Simulation summary

C10H4O2S2 (space group P21/c) by HSE06 hybrid DFT → computed energy band gap 2.46 eV
Co3Mo3N (space group Fd-3m, No. 227) by r2SCAN meta-GGA → computed energy band gap 0.00 eV
PuSrTlCl6 (space group P-31c, No. 163) by r2SCAN+U → 3p-projected electron count per Cl site in the occupied bands 5.5, mean energy of the filled chlorine 3p states measured from the valence band edge -2.68 eV
Ba2NiMnClF7 (space group P21/m) by r2SCAN+U → hole effective mass along the b axis 4.0 m₀
Ir5RhNb2 (space group Pbam, No. 55) by r2SCAN meta-GGA → CIELAB lightness L* 83, colour parameter a* 2, CIELAB b* (+ yellow, − blue) -3, C* value in CIELAB color space 3
CuPd12Fe3 (space group P4/mmm, No. 123) by r2SCAN meta-GGA → mean Fe Bader volume 10.7 Å³, mean Pd Bader volume 15.5 Å³, mean Cu Bader volume 11.5 Å³
Pt5Sc3 (space group Cmmm, No. 65) by r2SCAN meta-GGA → 3d-projected electron count per Sc site in the occupied bands 1.8, occupied Sc 3d band center relative to the Fermi level -3.45 eV, 5d-projected electron count per Pt site in the occupied bands 9.0, occupied Pt 5d band center relative to the Fermi level -3.84 eV
Ga3Ca3Ge2 (space group Cmcm, No. 63) by r2SCAN meta-GGA → reflectivity at 450 nm 51 %, reflectivity at 550 nm 51 %, reflectivity at 633 nm 46 %, reflectivity at 650 nm 46 %
PaScTl2Se4 (space group P2/m, No. 10) by r2SCAN+rVV10 → Tl 6s partial density of states at the Fermi level per eV per Tl atom 0.007, Tl 6p partial density of states at the Fermi level per eV per Tl atom 0.18, Sc 3d partial density of states at the Fermi level per eV per Sc atom 0.83, Pa 6d partial density of states at the Fermi level per eV per Pa atom 0.36, Pa 5f partial density of states at the Fermi level per eV per Pa atom 1.44, Se 4p partial density of states at the Fermi level per eV per Se atom 0.056
InMnTl2O6 (space group P1, No. 1) by r2SCAN meta-GGA → C11 268 GPa, C12 143 GPa, C13 101 GPa, C22 231 GPa, C23 90.5 GPa, C33 162 GPa
LiMnH2P2O8 (space group P21212, No. 18) by r2SCAN+U → VB effective density of states at room temperature 4.6e+19 cm^-3, valence-band separation E_v1 − E_v2 within the VBM spin channel 0.63 eV, separation of the valence-band edges of the two spin channels 0.72 eV
Mn2CaSbO4 (space group C2/c, No. 15) by r2SCAN+U → 2p-projected electron count per O site in the occupied bands 5.2, occupied O 2p band center relative to the Fermi level -4.81 eV